Calculated properties

Task: estimate the rev-vdW-DF2//r2SCAN+rVV10 result for the etch step (*O)3Si(CH3) + HF(g) + HF(g) → (*O)2SiF(CH3) + *OH + HF(g) (HF breaking the Si-O back bond, with a second HF as the proton's relay) on α-cristobalite SiO2(101) with 4.9 Si-CH3 per 100 Å² (simulation cell of 1.63 nm²) (remark: r2SCAN+rVV10 missed its lab check on barriers; a higher saddle may lie on the way; the saddle covers only a later part of the step; the saddle covers only part of the step).
Answer: transition-state energy relative to the adsorbed products 0.02 eV